Calculated properties

We ran DFT-PBEsol on TiV2HfN2 [#6] (remark: doubtful: the cell's symmetry or starting geometry may have kept it from a lower structure) and found that its formation energy is -1.20 eV per atom.
When Sc2LuLa3O9 [#156] (-3% (0001) biaxial strain) is calculated with hybrid DFT (HSE06), the calculated band-gap energy is 4.62 eV.
We ran DFT (r2SCAN) on Ag3Sr [#62] and found that its ρ is 7.255 g/cm³, its mean distance to the closest neighbouring atom is 2.865 angstrom, its unit-cell parameter a is 8.219 angstrom, its b-axis lattice constant is 7.781 angstrom, its length of lattice vector c is 5.888 angstrom and its minimum Ag–neighbor distance d_min is 2.778 angstrom.
When CaGe4O9 [#5] is calculated with evGW0@r²SCAN, the calculated band-gap energy is 6.05 eV.
When PdZrGe4 [#10] is calculated with DFT-PBEsol, the formation energy is -0.17 eV per atom.
When NiK3O2 [#136] (-2% (110) biaxial strain) is calculated with PET-OMat-S (machine-learned potential), the strain energy is 3.699 meV atom⁻¹ and the average in-plane stress (tensile positive) is -1.403 GPa.
When a free-standing 2D crystal of SnS2 (biaxially strained in plane by -2.4%) is calculated with DFT (r2SCAN), the lowest zone-center optical phonon frequency (negative if imaginary) is 201.5 cm-1.
We ran rVV10 on CdAsI [#11] (-1.5% (001) biaxial strain) and found that its density of electronic states g(E) within roughly 0.2 eV on either side of the Fermi level is 0.183 states/eV per atom, its strain energy is 1.936 meV atom⁻¹ and its average in-plane stress (tensile positive) is -0.599 GPa.
When BaAu2Al2 [P4/nmm] (at 2 GPa) is calculated with DFT (r2SCAN), the unit-cell parameter a is 4.583 angstrom, the length of lattice vector c is 10.52 angstrom, the ρ is 8.798 g/cm³, the mean distance to the closest neighbouring atom is 2.802 angstrom, the minimum distance from Au to its nearest neighbors is 2.621 angstrom and the maximum distance from Au to its first-shell neighbors is 2.666 angstrom.
We ran DFT-PBEsol on CoRu3NbTi3 [#99] and found that its density of electronic states g(E) within roughly 0.2 eV on either side of the Fermi level is 0.547 states/eV per atom, its spin polarization near E_F is 17.80 %, its G_VRH is 89.41 GPa, its aggregate Young's modulus Y (VRH) is 236.5 GPa, its C11 is 369.5 GPa and its C12 is 127.4 GPa.
We ran r²SCAN+D3(BJ)+SOC on SrCuIn3 [I4mm] and found that its cell volume per atom is 24.3 A^3/atom.
When Zn2HgTe3 [#44] is calculated with AM05, the formation energy is -0.22 eV per atom.
When RhCs3Cl6 [#148] is calculated with GAM, the CBM effective mass is 1.39 m_e.
When Pd3TeSe5 [#146] is calculated with DFT (LDA), the cell volume per atom is 19.8 A^3/atom.
We ran HISS on Bi2NiMn6 [#189] (remark: doubtful) and found that its spin polarization near E_F is 22.95 %.
When Mn2VTiS8 [#2] is calculated with r²SCAN+rVV10, the unit-cell parameter a is 6.569 angstrom, the b-axis lattice constant is 6.569 angstrom, the length of lattice vector c is 6.718 angstrom, the ρ is 3.505 g/cm³ and the mean distance to the closest neighbouring atom is 2.355 angstrom.
When GaScF6 [#148] is calculated with DFT-PBEsol, the C33 is 81.08 GPa, the C44 is 40.49 GPa, the Poisson's ratio (Voigt–Reuss–Hill average) is -0.077, the polycrystalline P-wave velocity is 4.079 km s⁻¹, the transverse wave speed c_T in a polycrystalline solid is 2.985 km s⁻¹ and the θ_D from the mean sound velocity is 398.4 K.
When CuTcF6 [#148] (-1.5% (0001) biaxial strain) is calculated with DFT (r2SCAN) (remark: doubtful: the average over energy may be far from the value at the Fermi level itself, and can even change the other way), the density of electronic states g(E) within roughly 0.2 eV on either side of the Fermi level is 1.466 states/eV per atom.
We ran PBEsol+DMFT on Cu3Au-type Ir3V and found that its largest paramagnetic-state d-shell local moment at long times is 0.120 Bohr magnetons, its maximum equal-time d-shell moment is 1.812 Bohr magnetons and its effective mass enhancement is 1.092.
We ran hybrid DFT (HSE06) on Sc4GeAsTe2 [#10] and found that its density of electronic states g(E) within roughly 0.2 eV on either side of the Fermi level is 0.277 states/eV per atom, its G_VRH is 50.75 GPa, its aggregate Young's modulus Y (VRH) is 124.8 GPa, its Poisson's ratio (Voigt–Reuss–Hill average) is 0.230, its polycrystalline P-wave velocity is 5.240 km s⁻¹ and its transverse wave speed c_T in a polycrystalline solid is 3.103 km s⁻¹.
We ran SOGGA on GaCo6Cu5 [#65] and found that its density of electronic states g(E) within roughly 0.4 eV on either side of the Fermi level is 1.137 states/eV per atom, its spin polarization near E_F is -71.40 % and its maximum spin magnetic moment on a single atom is 1.550 Bohr magnetons.
When Pd5Co [#65] (at 5 gigapascals) is calculated with DFT (r2SCAN), the maximum spin magnetic moment on a single atom is 2.325 Bohr magnetons.
We ran DFT-PBEsol on Co6RhAg3 [#156] and found that its density of electronic states g(E) within roughly 0.2 eV on either side of the Fermi level is 0.983 states/eV per atom, its spin polarization near E_F is -52.11 % and its maximum spin magnetic moment on a single atom is 1.798 Bohr magnetons.
When SnLi2MgS4 [#121] is calculated with MS1 (remark: doubtful), the hole effective mass m_h* harmonically averaged over directions is 0.834 m_e.